Simulation summary

We ran PBE+D3(BJ) on Ga$_{6}$AlInP$_{8}$ in Pm (-1.6% uniaxial strain along [010]) and found that its mean electron mass is 0.12 electron masses.

When CsCl-type caesium auride is calculated with PBE, the mean electron mass is 0.27 electron masses.

When gamma-tin difluoride (+4.5% uniaxial strain along [001], other dimensions held) is calculated with LDA, the mean electron mass is 0.65 electron masses.

When InAlO3 in P63/mmc (at 4.5 GPa) is calculated with PBE, the mean electron mass is 0.28 electron masses.

We ran PBEsol on WMoSeTe$_{2}$S in P3m1 (+1% biaxial strain in the (0001) plane) and found that its mean electron mass is 0.86 electron masses.

When a two-dimensional crystal of bismuth sulphide (Bi$_{2}$S$_{3}$) (+1% biaxial strain in its plane) is calculated with LDA, the mean electron mass is 0.14 electron masses.

When cubic strontium hafnium oxide in Pm$\bar{3}$m is calculated with PBEsol, the mean electron mass is 0.47 electron masses.

We ran LDA on Al$_{5}$P$_{3}$As$_{2}$ in R3m and found that its mean electron mass is 0.33 electron masses.

We ran PBE+U on Ca$_{3}$SnTi$_{2}$O$_{9}$ in Cmmm and found that its mean electron mass is 1.25 electron masses.

We ran LDA on H$_{4}$ScNF$_{4}$ in I4/mcm (at 6 GPa) (remark: doubtful) and found that its mean electron mass is 0.56 electron masses.

When Ag$_{2}$LiScCl$_{6}$ in Fm$\bar{3}$m (at 6 GPa) is calculated with r²SCAN, the mean electron mass is 0.36 electron masses.

When SnGeO$_{4}$ in I4$_{1}$/a is calculated with optB88-vdW, the mean electron mass is 0.14 electron masses.